Calculated properties

Pt3Pd5 intermetallic (I-4m2, tetragonal); LDA; near-Fermi-level density of states (DOS, window half-width ≈ 0.2 eV): 1.929 states/eV per atom
Ga4Al3P2As5 (Imm2, orthorhombic); PBE0; computed direct gap Eg,dir: 2.691 eV